Simulation summary

[r2SCAN+U] Ba2FeInO5 [Cmc21], at 300 K: phonon frequency at 50% of cumulative κ_lat (grain size 100 nm) = 59 cm-1, phonon frequency at 90% of cumulative κ_lat (grain size 100 nm) = 185 cm-1
[r2SCAN meta-GGA] titanium boride (Ti3B4) [Immm] (remark: without LO-TO splitting): highest phonon wavenumber at q = 0 (without LO–TO splitting) = 835 cm-1
[HSE06 + SOC] bismuth aluminum sulfide (BiAlS3) [P2_1/c], conduction electrons: 900 K Seebeck coefficient when doped to 1e+18 carriers per cubic centimeter = -747 uV/K, 900 K Seebeck coefficient when doped to 1e+19 carriers per cubic centimeter = -548 uV/K, 900 K Seebeck coefficient when doped to 1e+20 carriers per cubic centimeter = -350 uV/K, 900 K Seebeck coefficient when doped to 1e+21 carriers per cubic centimeter = -151 uV/K
[r2SCAN+rVV10] Ba3In2P4 [C2/c], at 300 K: third-order anharmonic force in classically sampled thermal configurations as a percent of the harmonic force = 20, percentage of the inverse lifetime of heat-carrying phonons due to four-phonon collisions = 12, wave-like tunneling share of κ_L in percent = 8
[r2SCAN+rVV10] barium indium arsenide (BaIn2As2) [P2/m]: rms displacement u_rms of Ba along [100] at T = 298 K = 0.115 angstrom, rms vibrational amplitude of Ba in the b direction at 298 K = 0.099 angstrom, root-mean-square displacement of barium along the c axis at 298 K = 0.120 angstrom, rms displacement u_rms of In along [100] at T = 298 K = 0.104 angstrom, rms vibrational amplitude of In in the b direction at 298 K = 0.106 angstrom, root-mean-square displacement of indium along the c axis at 298 K = 0.103 angstrom
[r2SCAN meta-GGA] Ba2SrB2O6 [C2/m]: average vibrational frequency of the barium atoms = 98 cm-1, average vibrational frequency of the strontium atoms = 156 cm-1, average vibrational frequency of the boron atoms = 879 cm-1, average vibrational frequency of the oxygen atoms = 433 cm-1
[r2SCAN meta-GGA] Ba3Ge6O9N4 [P3], T/K = 600: lattice thermal conductivity κ_L in the a direction = 1.2 W/(m K), lattice thermal conductivity along the b axis = 1.2 W/(m K), κ_ph ∥ c = 0.84 W/(m K)
[PBEsol+U] ilmenite-type NiMnO3 [R-3]: highest polar longitudinal optical phonon frequency = 683 cm-1
[r2SCAN meta-GGA] copper iron indium sulfide (Cu2FeInS4) [I-42m]: mass-specific isochoric heat capacity at 298 K = 0.426 J g⁻¹ K⁻¹
[r2SCAN + SOC] Hf2O9P2 [Cmce], hole transport: 300 K Seebeck coefficient when doped to 1e+18 carriers per cubic centimeter = 678 uV/K, 300 K Seebeck coefficient when doped to 1e+19 carriers per cubic centimeter = 480 uV/K, 300 K Seebeck coefficient when doped to 1e+20 carriers per cubic centimeter = 283 uV/K, 300 K Seebeck coefficient when doped to 1e+21 carriers per cubic centimeter = 103 uV/K
[r2SCAN meta-GGA] dolomite (CaMgC2O6): dimensionless Fröhlich hole–LO-phonon coupling strength = 12, Frohlich parameter (electron) = 5.3
[r2SCAN meta-GGA] TbBi2O4Br [P4/mmm], at 300 K: phonon frequency at 50% of cumulative κ_lat (grain size 100 nm) = 70 cm-1, phonon frequency at 90% of cumulative κ_lat (grain size 100 nm) = 317 cm-1
[r2SCAN meta-GGA] yttrium gold oxide (Y3AuO6) [P-1]: square root of the per-axis mean-square displacement (MSD) of Y at 0 K = 0.036 angstrom, square root of the per-axis mean-square displacement (MSD) of Au at 0 K = 0.027 angstrom, square root of the per-axis mean-square displacement (MSD) of O at 0 K = 0.055 angstrom
[HSE06 + SOC] CrB-type ZrSi, hole transport: 300 K Seebeck coefficient when doped to 1e+18 carriers per cubic centimeter = -11 uV/K, 300 K Seebeck coefficient when doped to 1e+19 carriers per cubic centimeter = -11 uV/K, 300 K Seebeck coefficient when doped to 1e+20 carriers per cubic centimeter = -11 uV/K, 300 K Seebeck coefficient when doped to 1e+21 carriers per cubic centimeter = -12 uV/K
[r2SCAN+U] Fe2TeO6 [P4_2/mnm], T/K = 300: third-order anharmonic force in classically sampled thermal configurations as a percent of the harmonic force = 13, percentage of the inverse lifetime of heat-carrying phonons due to four-phonon collisions = 3, wave-like tunneling share of κ_L in percent = 2
[r2SCAN+rVV10] Ba12FeSi3S20 [Pm] (remark: without LO-TO splitting): highest phonon wavenumber at q = 0 (without LO–TO splitting) = 562 cm-1
[r2SCAN meta-GGA] lithium neodymium titanium oxide (LiNdTiO4) [P4/nmm]: E_form = -3.3 eV atom⁻¹
[r2SCAN meta-GGA] RbZnPO4 [P21]: highest polar longitudinal optical phonon frequency = 1142 cm-1
[r2SCAN meta-GGA] sodium palladium chloride (Na2PdCl4) [P4/ncc]: square root of the per-axis mean-square displacement (MSD) of Na at 298 K = 0.175 angstrom, square root of the per-axis mean-square displacement (MSD) of Pd at 298 K = 0.136 angstrom, square root of the per-axis mean-square displacement (MSD) of Cl at 298 K = 0.158 angstrom
[HSE06 + SOC] AgCuAl2Te4 [I-42m]: undoped conductivity σ divided by scattering time τ at 900 K = 0.0013 ×10¹⁸ per Ω m s
[r2SCAN + SOC] silver mercury tin sulfide (Ag2HgSnS4) [I-42m], conduction electrons (remark: The undoped crystal's own electrons and holes change the coefficient by 10 μV/K or more up to 10¹⁸ per cm³ at 600 K and up to 10¹⁹ at 900 K, and the second set's often at heavier doping and lower temperature too. Those values hang on the gap, and on giving electrons and holes the same relaxation time. r2SCAN usually makes a gap too narrow. HSE06 gives these bands a gap of 0.96 eV): 600 K Seebeck coefficient when doped to 1e+18 carriers per cubic centimeter = -209 uV/K, 600 K Seebeck coefficient when doped to 1e+19 carriers per cubic centimeter = -126 uV/K, 600 K Seebeck coefficient when doped to 1e+20 carriers per cubic centimeter = -49 uV/K
[r2SCAN + SOC] wurtzite CuI: intrinsic S at 900 K = -620 uV/K
[r2SCAN meta-GGA] barium niobium fluoride (BaNbF7) [P2_1/m]: square root of the per-axis mean-square displacement (MSD) of Ba at 0 K = 0.039 angstrom, square root of the per-axis mean-square displacement (MSD) of Nb at 0 K = 0.036 angstrom, square root of the per-axis mean-square displacement (MSD) of F at 0 K = 0.070 angstrom
[r2SCAN meta-GGA] Mg2ZnMoN4 [I-42m]: square root of the per-axis mean-square displacement (MSD) of Mg at 0 K = 0.050 angstrom, square root of the per-axis mean-square displacement (MSD) of Zn at 0 K = 0.043 angstrom, square root of the per-axis mean-square displacement (MSD) of Mo at 0 K = 0.031 angstrom, square root of the per-axis mean-square displacement (MSD) of N at 0 K = 0.053 angstrom
[r2SCAN meta-GGA] strontium calcium zinc fluoride (SrCaZnF6) [P-31c], T/K = 300: median mean free path of heat carriers = 12 nm, thermal-conductivity-weighted median phonon group velocity = 2.5 km/s, median heat-carrier lifetime = 4.1 ps
[PBEsol + SOC] ordered Ta2W0.5Mo0.5 [P4/mmm]: ħω_ph at 50% of cumulative ρ(77 K) = 16 meV
[HSE06 + SOC] ordered CaTe0.8Se0.2 [Immm], conduction electrons: (S²σ/τ)_max at room temperature = 9.3 ×10¹⁰ W/(m K² s), (S²σ/τ)_max at T = 600 K = 26 ×10¹⁰ W/(m K² s), (S²σ/τ)_max at T = 900 K = 47 ×10¹⁰ W/(m K² s)
[r2SCAN meta-GGA] samarium rhodium germanide (SmRhGe) [Pnma]: ħΩ_p = 3.0 eV, Fermi velocity v_F (rms) = 0.37 ×10⁶ m/s, logarithmic average phonon frequency ω_log = 11 meV, λ-weighted rms phonon frequency √⟨ω²⟩ = 14 meV, EPC constant λ × second moment of the phonon energy ⟨ω²⟩ = 100 meV², energy below which phonons contribute 50% of the EPC constant λ = 12 meV
[HSE06 + SOC] copper tantalum fluoride (CuTaF6) [R-3], conduction electrons (remark: The electrons are so heavy that they may hop rather than move in bands, which the calculation assumes): 900 K Seebeck coefficient when doped to 1e+18 carriers per cubic centimeter = -893 uV/K, 900 K Seebeck coefficient when doped to 1e+19 carriers per cubic centimeter = -695 uV/K, 900 K Seebeck coefficient when doped to 1e+20 carriers per cubic centimeter = -496 uV/K, 900 K Seebeck coefficient when doped to 1e+21 carriers per cubic centimeter = -296 uV/K
[r2SCAN meta-GGA] ordered InSb0.25As0.75 [P-43m], Sb 3d core electrons, reference: antimony, in space group 166: core-level binding energy referenced to the Fermi level = 527.16 eV, core-electron binding energy shift (ΔCEBE) = -1.04 eV, core-level binding energy shift due to initial-state effects = -1.25 eV, final-state contribution to the core-level shift = 0.20 eV
[r2SCAN meta-GGA] samarium gallium antimonide (SmGaSb2) [C222_1]: superconducting transition temperature for μ* = 0.10 without 4f moments = 0.00 K, superconducting transition temperature for μ* = 0.16 without 4f moments = 0.00 K
[r2SCAN meta-GGA] silver platinum fluoride (Ag3PtF7) [Cm]: phonon frequency ω of the mode with the highest Raman intensity = 568 cm-1, area % of the strongest Raman peak = 20, scattering efficiency of the strongest Raman-active phonon = 1400 ×10⁻⁹ per cm per sr, total Raman scattering efficiency = 6900 ×10⁻⁹ per cm per sr, isotropic average of the electronic dielectric tensor = 3.66